Calculated properties

Compound & System & Method & Remark & +4/+3 trap level above the valence band edge of 4H-SiC [eV] & +4/+2 trap level above the valence band edge of 4H-SiC [eV] & +3/+2 trap level above the valence band edge of 4H-SiC [eV] \\
\hline
regular C-C bond with added 2 H near the interface of SiO2 on the polar faces of 4H-SiC (model 4) & 1.1 Å inside 4H-SiC from interface 1, SiO₂/4H-SiC on the (0001) Si face & DFT-r2SCAN & one site in one model; one charge is only metastable; the passivant doesn't stay bonded at the defect; the defect moves or rebonds away from this site; the same calculation in HSE06 missed its lab check & -0.05 & -1.29 & -2.53 \\